Computed values

formula; space group; system; functional; remark; result
Mn10Ge3Si3; P-62m; neutral V_Mn defect (next to 3 Ge, 2 Mn and 3 Si), supercell size: 32 atoms; r2SCAN; -; "average displacement of first-nearest-neighbor atoms away from the defect site -0.057 angstrom; maximum host-atom displacement 0.139 angstrom"
Ti2Zr2MoC5; R3m; neutral Zr_Mo defect, supercell size: 40 atoms; r2SCAN; -; "average displacement of first-nearest-neighbor atoms away from the defect site 0.060 angstrom; maximum host-atom displacement 0.060 angstrom"
In4AsSb3; P-1; neutral In_Sb defect (site 2 of 2), supercell size: 32 atoms; PBEsol; -; "average displacement of first-nearest-neighbor atoms away from the defect site 0.127 angstrom; maximum host-atom displacement 0.200 angstrom"
Rb2NaMnH6; P-3m1; neutral V_Rb defect, supercell size: 60 atoms; r2SCAN; -; "average displacement of first-nearest-neighbor atoms away from the defect site 0.170 angstrom; maximum host-atom displacement 0.258 angstrom"
NbPt12Al3; P4/mmm; neutral V_Al defect (site 1 of 2), supercell size: 32 atoms; r2SCAN; -; "average displacement of first-nearest-neighbor atoms away from the defect site -0.018 angstrom; maximum host-atom displacement 0.095 angstrom"
In4Ga2P3Sb3; P1; neutral V_Ga defect (next to 3 P and 1 Sb), supercell size: 36 atoms; r2SCAN; -; "average displacement of first-nearest-neighbor atoms away from the defect site -0.509 angstrom; maximum host-atom displacement 2.251 angstrom"
Fe5Sn; P-3m1; neutral V_Fe defect (next to 11 Fe and 3 Sn), supercell size: 36 atoms; PBEsol; -; "average displacement of first-nearest-neighbor atoms away from the defect site -0.073 angstrom; maximum host-atom displacement 1.110 angstrom"
BaIrRhP2; I-4m2; neutral Ir_Rh defect, supercell size: 25 atoms; r2SCAN; -; "average displacement of first-nearest-neighbor atoms away from the defect site -0.007 angstrom; maximum host-atom displacement 0.009 angstrom"
MnPd14Ag; P4/mmm; neutral V_Pd defect (site 2 of 5), supercell size: 32 atoms; r2SCAN; -; "average displacement of first-nearest-neighbor atoms away from the defect site -0.037 angstrom; maximum host-atom displacement 0.047 angstrom"
cobalt(II) pyrophosphate; P21/c; neutral V_O defect (site 3 of 4), supercell size: 44 atoms; HSE06; not the ground state; "average displacement of first-nearest-neighbor atoms away from the defect site -0.074 angstrom; maximum host-atom displacement 0.603 angstrom"
HfZrGe2As2; P4mm; neutral V_Hf defect, supercell size: 24 atoms; r2SCAN; -; "average displacement of first-nearest-neighbor atoms away from the defect site -0.003 angstrom; maximum host-atom displacement 0.225 angstrom"
CaBi2ZrO6; R3; neutral V_Bi defect (site 1 of 2), supercell size: 30 atoms; HSE06; -; "average displacement of first-nearest-neighbor atoms away from the defect site 0.321 angstrom; maximum host-atom displacement 0.745 angstrom"
Co3AlSi5; P-1; neutral V_Al defect, supercell size: 36 atoms; r2SCAN; doubtful: the result may have an error that comes from the set-up or the analysis; average displacement of first-nearest-neighbor atoms away from the defect site -0.063 angstrom
YRhPt; Imma; neutral Pt vacancy, 36-atom cell; r2SCAN; -; "average displacement of first-nearest-neighbor atoms away from the defect site -0.078 angstrom; maximum host-atom displacement 0.105 angstrom"
WMoS2SeTe; P3m1; neutral V_Mo defect (next to 6 Te), supercell size: 36 atoms; r2SCAN+rVV10; -; "average displacement of first-nearest-neighbor atoms away from the defect site -0.077 angstrom; maximum host-atom displacement 0.110 angstrom"
α-cristobalite germanium oxide; P41212; neutral V_Ge defect, supercell size: 24 atoms; r2SCAN; -; "average displacement of first-nearest-neighbor atoms away from the defect site -0.391 angstrom; maximum host-atom displacement 0.748 angstrom"